{"compound": "Th2AsN2", "space_group": "P-3m1", "method": "r2SCAN meta-GGA", "magnetic moment [μB per atom]": 0.10}
{"compound": "LiMnPtSn", "space_group": "F-43m", "method": "DFT (PBE)", "heat of formation [eV per atom]": -0.44}
{"compound": "Tl2Fe2O3(OH)4·H2O", "space_group": "P1", "method": "r2SCAN+U+rVV10", "mean atomic volume [Å³/atom]": 11.1}
{"compound": "Y2AuIn", "space_group": "Fm-3m", "method": "DFT (PBE)", "bulk modulus B [GPa]": 71}
{"compound": "EuB2O3F2", "space_group": "P21", "method": "HSE06 hybrid DFT", "bandgap calculated with the HSE06 hybrid functional [eV]": 4.75}
{"compound": "Cs4Na2Se3", "space_group": "C2/m", "method": "DFT (PBE)", "D_calc [g/cm3]": 3.78, "energy relative to competing phases [meV atom⁻¹]": 38, "cohesive energy [eV per atom]": 2.49}
{"compound": "NaNi2AlO6", "space_group": "C2/m", "method": "DFT (PBEsol)", "magnetic moment [μB per atom]": 0.00}
{"compound": "NaCuMnS2", "space_group": "P4/nmm", "method": "r2SCAN meta-GGA", "largest local moment [μ_B]": 3.73, "magnetization [T]": 0.00, "Fermi-level spin polarization magnitude [%]": 0.0, "magnetic energy difference ΔE = E_other − E_FM (lowest-energy other order) [meV per magnetic atom]": -463}